| compound | space group | system | functional | remark | work function [eV] |
|---|---|---|---|---|---|
| TiTa<sub>2</sub> | I4/mmm | (110) slab, 11.6 Å film | DFT-PBEsol | - | 4.8 |
| Sc<sub>2</sub>HfCu | - | slab cut parallel to the (110) plane, about 9 Å thick (on the ordered crystal's own axes), with Au for the outermost Cu | DFT-HSE06 | - | 3.4 |
| VCr<sub>2</sub>Mn | F-43m | (110) slab, 10.0 Å film | DFT-PBEsol | doubtful | 4.9 |
| Be<sub>2</sub>SnGeP<sub>4</sub> | I-4 | (100) slab, 7.9 Å film | DFT-PBEsol | - | 5.1 |
| La<sub>2</sub>NiAl<sub>4</sub>Ge<sub>2</sub> | I4/mmm | (101) slab, 8.3 Å film | DFT-HSE06 | - | 3.4 |
| VPtB | Cmcm | (001) slab, 4.4 Å film | DFT-PBEsol | - | 5.0 |
| Ru<sub>4</sub>Ir<sub>4</sub>Ni | I4/mmm | (100) slab, 8.0 Å film | DFT-r2SCAN | - | 4.6 |
| AuAl | Pnma | (010) slab, 8.8 Å film | DFT-PBEsol | - | 4.3 |
| MgY<sub>2</sub>Sc | - | slab cut parallel to the (110) plane, about 7 Å thick | DFT (LDA) | - | 3.3 |
| Zr<sub>5</sub>In | Cmmm | (100) slab, 8.8 Å film | r2SCAN+D3(BJ) | - | 3.9 |
| YZrAs | I4/mmm | (100) slab, 6.1 Å film | DFT-r2SCAN | - | 3.3 |
| RhPd4 | R-3m | (10-11) surface, 9.4 Å film | GAM | - | 4.8 |
| TiNbSb | P4/nmm | (001) surface, 17.6 Å film | optB86b-vdW | - | 4.0 |
| PtVMoSe<sub>6</sub> | - | neutral Vac<sub>Se</sub> (next to 2 Mo and 1 Pt) in a sheet, 27-atom cell | MS-PBEl | doubtful | 5.2 |
| Hf6Sn2Ge | P-62m | (10-10) surface, 6.5 Å film | DFT-HSE06 | - | 4.1 |
| TaS2 | - | Br substituting for S in a sheet, 1 in 24 | DFT-PBEsol | - | 5.2 |
| SrPtAs | - | slab cut parallel to the (11-20) plane, about 11 Å thick (on the ordered crystal's own axes), with Ba for the outermost Sr | HISS+SOC | - | 3.5 |
| LaRuSn | C2/m | (001) slab, 9.9 Å film | BLYP | - | 2.0 |
| Hf5Fe4Pd | P4/mmm | (101) surface, 9.1 Å film | HSE12s | doubtful | 4.0 |
| Mn2ZnC | R-3m | (11-20) surface, 8.4 Å film | DFT-r2SCAN | doubtful | 4.2 |
| IrRh2 | - | (001) film, about 11 Å thick, with Ni for the outermost Ir | DFT (LDA) | - | 5.0 |
| Sc<sub>2</sub>AsS | R-3m | (10-10) slab, 10.8 Å film | DFT (LDA) | - | 4.0 |
| WPd<sub>4</sub> | - | slab cut parallel to the (001) plane, about 8 Å thick, with Pt for the outermost Pd | DFT-PBEsol | - | 5.4 |
| Ti<sub>3</sub>PdAl<sub>2</sub> | Cmmm | (100) slab, 3.8 Å film | DFT-PBEsol | - | 3.9 |